Simulation summary

Calculations on V_Te^0 in rock salt lead monotelluride (32-atom cell, Te-rich) with DFT (PBEsol) (remark: doubtful) yield a formation energy of 2.11 eV.
Calculations on In substituting for Ti in ScTiN2 [Pmmn] (1 in 8) with DFT (PBEsol) (remark: doubtful: it includes the strain energy of another functional's geometry) yield a substitution energy of 5.34 eV.
With DFT (PBEsol), we obtain for O6ReW [P4/mmm, tetragonal] an a of 5.356 Å and a c lattice constant of 3.786 Å.
With HSE06@PBE, we obtain for a 2D slab of Cl3IN4Zr4 (remark: doubtful) an electron affinity of 4.11 eV.
Calculations on the (0 1 0) facet of H4HfZr [C2/m, monoclinic] (5.3 Å film) with r²SCAN+rVV10 yield a DOS near EF (about ±0.2 eV) of 0.316 states/eV per atom.
Calculations on the (11-20) facet of Si3Sn [P3m1, trigonal] (4.0 Å film, hydrogen-capped) with hybrid DFT (HSE06) yield an electron affinity of 2.44 eV.
Calculations on Fe14CoPd [Pm-3m] with LAK (remark: doubtful: it includes the strain energy of another functional's geometry) yield an enthalpy of formation of -0.01 eV/atom.
Calculations on the (1 1 0) facet of half-Heusler AuPbY (9.5 Å film) with DFT (r2SCAN) yield a DOS near EF (about ±0.2 eV) of 0.384 states/eV per atom.
Calculations on CHf2N4Ti3 [R-3m, rhombohedral] with optB88-vdW yield a DOS near EF (about ±0.4 eV) of 0.367 states/eV per atom.
With DFT-LDA, we obtain for V_Cd^0 in CdPbTe2 [R-3m, rhombohedral] (28-atom cell) (remark: doubtful) a DOS near EF (about ±0.4 eV) of 0.327 states/eV per atom.
With DFT (PBEsol), we obtain for the (11-20) facet of IrRu [P-6m2, hexagonal] (6.8 Å film) a DOS near EF (about ±0.2 eV) of 1.436 states/eV per atom.
Calculations on Zn_Te^0 in ZnTe (zinc telluride) [F-43m, cubic] (32-atom cell) with DFT-LDA (remark: doubtful: a missing or small moment may come from starting with too little spin, or none) yield a net spin magnetisation per cell of 0.000 Bohr magnetons and a largest atomic spin magnetic moment of 0.000 Bohr magnetons.
Calculations on In2N7Sc5 [C2/m, monoclinic] with DFT (PBEsol) yield an a of 13.97 Å, a b-axis lattice constant of 3.212 Å and a c lattice constant of 7.801 Å.
Calculations on wurtzite aluminium nitride with DFT (PBEsol) yield an incompressibility of 201 GPa. When it is measured, the bulk modulus is 210 GPa (wurtzite, 300 K, adiabatic, derived from single-crystal stiffnesses).
Calculations on the (11-20) facet of MgTe5Zn4 [R3m, rhombohedral] (6.6 Å film) with DFT (PBE) yield a surface formation energy of 0.26 J/m².
With DFT (r2SCAN), we obtain for the (1 0 0) facet of Nb4Ru5Ta [C2/m, monoclinic] (19.9 Å film) a surface formation energy of 2.47 J/m².
Calculations on Pb3S2Se3Sn2 [Cm, monoclinic] with PET-OMat-S (machine-learned potential) yield a cell volume per atom of 28.3 A^3/atom.
Calculations on Pb_Sb (6-fold site) in a sheet of Bi2S3Sb2Te3 (1 in 4) with revPBE (remark: doubtful) yield a WF of 5.96 eV.
With DFT-LDA, we obtain for the (0 1 0) facet of Au2O3 (gold sesquioxide) [Fdd2, orthorhombic] (9.6 Å film) an IP of 6.91 eV.
Calculations on V_Cl^0 (site 2 of 3) in BrCl3Mg2 [P3m1, trigonal] (24-atom cell) with PBE+D3 (remark: doubtful) yield a net spin magnetisation per cell of 0.125 Bohr magnetons and a largest atomic spin magnetic moment of 0.044 Bohr magnetons.
Calculations on the (0 0 1) facet of rock salt scandium monoantimonide (8.8 Å film) with DFT (PBE) yield a surface formation energy of 0.54 J/m².
With HSEsol, we obtain for a neutral Cu interstitial in GeSi2O6 [C2] (36-atom cell) a computed largest energy gap near the Fermi level of 1.885 eV, a computed gap between the highest occupied and lowest unoccupied levels of 1.874 eV, a net spin magnetisation per cell of 1 Bohr magnetons and a largest atomic spin magnetic moment of 0.250 Bohr magnetons.
With rVV10, we obtain for a 2D slab of O2PbSn [Pmm2, orthorhombic] (1 layer) a cleavage energy Ecl of 0.48 J/m².
With DFT (PBE), we obtain for Ag substituting for Na in Na2CaOF2 [P4/mmm] (1 in 8) a computed largest energy gap near the Fermi level of 2.234 eV and a computed gap between the highest occupied and lowest unoccupied levels of 2.234 eV.
With GFN1-xTB (tight binding), we obtain for Ga_Sn in C4Si3Sn [P-43m, cubic] (1 in 4) a computed largest energy gap near the Fermi level of 2.009 eV and a computed gap between the highest occupied and lowest unoccupied levels of 0.000 eV.
With DFT-LDA, we obtain for the (1 0 0) facet of Ag3Ni2 [C2/m, monoclinic] (3.8 Å film) a WF of 4.85 eV.
With DFT-LDA, we obtain for the (11-20) facet of N4NbTi3 [R-3m, rhombohedral] (7.4 Å film) a surface formation energy of 3.14 J/m².
Calculations on N_O (next to 5 Mg and 1 Zn) in Mg3O4Zn [C2/m, monoclinic] (12.5% N) with DFT (PBE) yield an a of 10.12 Å, a b-axis lattice constant of 3.052 Å, a c lattice constant of 5.200 Å, an average of the 6 shortest interatomic distances from the doping site of 2.145 Å and a relative change in mean atomic volume of 1.313 %.
Calculations on the (11-20) facet of Ga2PSb [R-3m, rhombohedral] (5.6 Å film) with RPBE+D3 (remark: doubtful: it includes the strain energy of another functional's geometry) yield a surface formation energy of 0.73 J/m².
Calculations on Zn_Al in AlCu [R-3m, rhombohedral] (1 in 16) with DFT (PBE) yield a DOS near EF (about ±0.4 eV) of 0.306 states/eV per atom.
Calculations on the (010) surface of Bi3SbSe3Te3 [Cm] (8.5 Å film) with SCAN (remark: doubtful: it includes the strain energy of another functional's geometry) yield a surface formation energy of 0.35 J/m².
With DFT (PBEsol), we obtain for Co2FeNi [P4/mmm, tetragonal] a lowest zone-center optical phonon frequency (negative if imaginary) of 145.3 cm-1.